{"formula": "Ga4B2N4AsP", "sg": "Cm", "xc": "DFT-LDA", "remark": "doubtful: it includes the strain energy of another functional's geometry", "alloy formation enthalpy from the Imm2 parent compounds Ga2BN2P and Ga2BN2As [meV per atom]": 1.549}